{"compound": "ferroelectric LiTaO3", "system": "Co(Li)", "method": "HSE06", "remark": "this method missed its lab check on levels", "PL FWHM (300 K, electron capture, initial charge +2) [eV]": 0.72}
{"compound": "ordered Ga0.125Al0.875N", "space_group": "Cm", "system": "Sc(Al), an ordered alloy, on the 2a site with 4 N neighbours at a mean 1.90 Å", "method": "DD-RSH-CAM", "PL FWHM (300 K, electron capture, initial charge +1) [eV]": 0.62}
{"compound": "ordered ZnSe0.25S0.75", "space_group": "P-43m", "system": "W(i), an ordered alloy", "method": "HSE06", "remark": "a lower state may be missing; this method missed its lab check on levels", "FWHM at 300 K of the luminescence from hole capture by a centre of charge +1 [eV]": 0.31}
{"compound": "hafnon (HfSiO4)", "system": "Nb(Si)", "method": "HSE06", "remark": "this method missed its lab check on levels", "FWHM at 300 K of the luminescence from hole capture by a centre of charge 0 [eV]": 0.77}